r2SCAN+rVV10 with HSE06 band edges gives O vacancy in C9H7NO4Zn [C2/c] (site 8f at 0.06 0.1 0.57, in equilibrium with the phases into which the crystal would decompose) an energy of defect formation with the Fermi level at the gap centre of 1.93 eV. r2SCAN with HSE06 band edges predicts that Li incorporated on the Mg sublattice in MgScGaO₄ [Imma, orthorhombic] (in the growth that favours it most) (remark: further charges may be stable) has an energy of defect formation with the Fermi level at the gap centre of 0.65 eV. r2SCAN with HSE06 band edges gives Si vacancy in SrSnSi3O9 [P-6c2] (in the growth that favours it most) an energy of defect formation with the Fermi level at the gap centre of 6.24 eV. r2SCAN+rVV10 with HSE06 band edges predicts that F incorporated on the O sublattice in Au(SeO₃)Cl [P1̄, triclinic] (site 2i at 0.34 0.65 0.05, in equilibrium with the phases into which the crystal would decompose) (remark: further charges may be stable) has an energy of defect formation with the Fermi level at the gap centre of 0.75 eV. r2SCAN with HSE06 band edges gives Sb incorporated on the Sn sublattice in ordered BeSnAs₁.₅P₀.₅ [C2, monoclinic] (in the growth that favours it most) an energy of defect formation with the Fermi level at the gap centre of 1.16 eV. r2SCAN with HSE06 band edges gives a vacancy on the Ag sublattice in BaAg₂O₂ [I4₁/amd, tetragonal] (in equilibrium with the phases into which the crystal would decompose) an energy of defect formation with the Fermi level at the gap centre of 0.53 eV. r2SCAN with HSE06 band edges predicts that a vacancy on the Mg sublattice in Mg₃(BO₃)₂ [Pnnm, orthorhombic] (site 2a at 0 0 0, in the growth that favours it most) has an energy of defect formation with the Fermi level at the gap centre of 0.57 eV. r2SCAN with HSE06 band edges predicts that Si on Ge's site in Mg2GeSiN4 [Pmn21] (in the growth that favours it most) has an energy of defect formation with the Fermi level at the gap centre of 0.15 eV. r2SCAN with HSE06 band edges predicts that C incorporated on the O sublattice in Li₃SbO₄ [P2/c, monoclinic] (site 4g at 0.28 0.4 0.51, in the growth that favours it most) (remark: further charges may be stable) has an energy of defect formation with the Fermi level at the gap centre of 5.34 eV. r2SCAN with HSE06 band edges predicts that an O interstitial in CaSeO₄ [I4₁/a, tetragonal] (in equilibrium with the phases into which the crystal would decompose) has an energy of defect formation with the Fermi level at the gap centre of 3.00 eV. r2SCAN with HSE06 band edges predicts that Li incorporated on the Be sublattice in ordered BeGeAs₁.₅P₀.₅ [C2, monoclinic] (in the growth that favours it most) has an energy of defect formation with the Fermi level at the gap centre of 0.73 eV. r2SCAN with HSE06 band edges predicts that a Cd-on-As antisite in NaCdAs [Pnma, orthorhombic] (in the growth that favours it most) has an energy of defect formation with the Fermi level at the gap centre of 0.84 eV. r2SCAN with HSE06 band edges predicts that a vacancy on the O sublattice in Sr₃Sc₂O₆ [I4/mmm, tetragonal] (site 8g at 0 0.5 0.08, in the growth that favours it most) (remark: further charges may be stable) has an energy of defect formation with the Fermi level at the gap centre of -1.66 eV. r2SCAN+rVV10 with HSE06 band edges gives interstitial Sn in SnS2 [R-3m] (in the growth that favours it most) (remark: further charges may be stable) an energy of defect formation with the Fermi level at the gap centre of -1.38 eV. r2SCAN with HSE06 band edges predicts that Zr incorporated on the Y sublattice in YAP (YAlO₃) (in the growth that favours it most) has an energy of defect formation with the Fermi level at the gap centre of 0.22 eV. r2SCAN with HSE06 band edges predicts that interstitial H in La2Si2O7 [C2/m] (in the growth that favours it most) has an energy of defect formation with the Fermi level at the gap centre of 0.92 eV.